| crystal | symmetry | functional | result |
|---|---|---|---|
| monoclinic Cs₂LiNp₂S₆ | C2/m | r²SCAN+rVV10 | magnetic polarization J 0.18 T |
| cubic Ra₂EuTeO₆ | Fm-3m | r2SCAN meta-GGA | shortest Te–O bond length 1.96 Å; shortest Eu–O bond length 2.38 Å; shortest Ra–O bond length 3.08 Å |
| monoclinic C₁₇H₁₁NO | Pc | r²SCAN+rVV10 | average volume per atom 9 Å3/atom |
| monoclinic SrSc₄Si₅O₁₇ | P2₁/m | r2SCAN meta-GGA | shortest Si–O bond length 1.61 Å; shortest Sc–O bond length 2.06 Å; shortest Sr–O bond length 2.53 Å |
| LaRuGeN | P4/nmm | r2SCAN meta-GGA | Drude plasma energy ħΩ_p 2.61 eV; vF,rms 3.72 ×10⁵ m/s; electrical resistivity times electron MFP 27.9 ×10⁻¹⁶ Ω m²; plasma frequency along the direction where it is lowest 1.80 eV; maximum plasma frequency 2.93 eV; best-axis ρλ 21.9 ×10⁻¹⁶ Ω m² |
| SrZr4Se8 | R-3m | r²SCAN+rVV10 | imaginary part of the interband dielectric function at 3 eV 3.3; imaginary part of the interband dielectric function at 5 eV 9.0 |
| orthorhombic Eu₂RhCuIn₄ | Amm2 | r2SCAN meta-GGA | shortest Cu–In bond length 2.70 Å; shortest Rh–In bond length 2.77 Å; shortest Eu–Rh bond length 2.94 Å; shortest Eu–Cu bond length 3.03 Å |
| tetragonal Ba₅Hf₄S₁₃ | I4/mmm | r²SCAN+rVV10 | 5p orbital population per Ba atom (occupied states) 6.0; VBM-referenced center of mass of the occupied Ba 5p partial DOS -12.64 eV; 5d orbital population per Hf atom (occupied states) 2.8; 3p orbital population per S atom (occupied states) 5.0; VBM-referenced center of mass of the occupied S 3p partial DOS -2.30 eV |